formula	space group	system	theory	result
zinc-blende ZnSe	F-43m	vacancy of Zn next to interstitial H, charge -1, atom: Se with 1 H at 1.48 Å and 3 Zn at 2.50 to 2.51 Å, 1.5 Å from the defect	DFT-r2SCAN	net Bader charge on Se in the ground state -0.38 e; Δq_Bader(Se) relative to the pristine bulk 0.42 e
zinc-blende GaAs	F-43m	Se on As's site next to Si on As's site, charge 0, atom: Se with 4 Ga at 2.54 to 2.60 Å, part of the defect	DFT-r2SCAN	net Bader charge on Se in the ground state -0.74 e